DFT results

Formula  System  Functional  Remark  Si–Si distance between the attacked center and the leaving atom [Å]  Distance from the molecule-derived attacking H to the attacked Si site [Å]  Distance d(H–H) between the molecule's attacking atom and the atom being transferred [Å]  Interatomic distance between the departing Si and the migrating H [Å]
hydrogenated amorphous silicon, with 10% H (modelled as H12Si108)  reaction Si-Si + H2 → Si-H + H-Si of one molecule with one Si-Si bond, at one 2.44 Å bond picked as typical, with the attacked Si bonded to 4 Si, and the leaving Si to 4 Si at angles of 99°, 107° and 132° to the bond, in the product  r2SCAN+rVV10  a learned potential made the glass  3.64  1.51  1.78  1.48